DFT results

crystal, space group, case, functional, remark, E_f [eV/atom]
Ca4 Hf3 O11 Ti1, Pm, -, MACE-MPA-0 (machine-learned potential), -, -3.3
Ba3 Cu2 O5 S2 Sc2, I4/mmm, -, DFT-PBEsol, -, -2.5
Ba4 Ni1 Pt1, C2/m, -, r2SCAN+rVV10, -, -0.3
HfTiS2Se2, P-3m1, -, rev-vdW-DF2, -, -1.4
RuNiPtGa, F-43m, -, DFT (LDA), doubtful: it includes the strain energy of another functional's geometry, -0.1
Se4 Ti1 W1, P2/m, -, r2SCAN+rVV10, -, -0.8
Sc2 Sn1 Te1, I-42d, -, DFT-PBEsol, -, -0.3
C28H14Cl2N4, P-1, -, DFT (LDA), doubtful: it includes the strain energy of another functional's geometry, 0.0
Cd2 Hg2 Mg1 Te5, R3m, -, PET-OMAD-S (machine-learned potential), -, -0.4
C5H3I2N, Fmm2, -, rVV10, -, 0.0
Ca2 Ir3 Pb1, R-3m, -, MACE-MPA-0 (machine-learned potential), -, -0.3
Ag1 Al4 Co3, P4/mmm, -, DFT-PBEsol, -, -0.5
ErAlP2O8, I-4m2, -, DFT-PBEsol, "doubtful: the run may have ended in a false, metastable or unconverged electronic or spin state", -2.7
Al1 Pt1 Zr1, P-62m, -, DFT (r2SCAN), doubtful: it relaxed to a cell whose proportions differ from the given one's by over 8%, -1.2
Ge1 In2 Zr5, I4/mmm, -, DFT-PBEsol, -, -0.4
Y4CuSeS2, P2/m, -, DFT-PBEsol, -, -1.6
Cd2CoC10N4O8H14Cl4, P-1, -, BEEF-vdW, -, -0.6
melilite-type Ba2CdGe2O7, -, -, DFT-PBEsol, -, -2.2
o-zirconium(IV) nitride, -, -, DFT (LDA), doubtful: it includes the strain energy of another functional's geometry, -2.2
La1 Ru1 Zn1, P-62m, -, DFT-PBEsol, -, -0.2
I6 In1 K2 Sb1, R3, -, rSCAN, doubtful: it includes the strain energy of another functional's geometry, -1.1
C17H10N5O8Se4, P-1, -, rMS-RPBEl, doubtful: it includes the strain energy of another functional's geometry, 0.0
Se4 Ta5, I4/m, -, r2SCAN+D3(BJ), -, -0.6
As1 Sb2 Se1 Y4, Imma, "46% unlike-species pairs, Imma ordering", DFT-PBEsol, -, -1.5